We ran DFT-HSE06 on substitutional N at the O site in low-density amorphous InGaZnO4 (ρ = 5.53 g/cm³) (O site, original bond lengths Ga–O 1.86 Å, Zn–O 1.94 Å, In–O 2.32 and 2.40 Å, EF at the CBM, referenced to ½N2 and ½O2) (remark: a learned potential made the glass; not checked against measurements, and a related check on crystals missed; a single hole may be bound too weakly; one site in one model) and found that its energy required to form the defect in charge state 0 is 4.96 eV.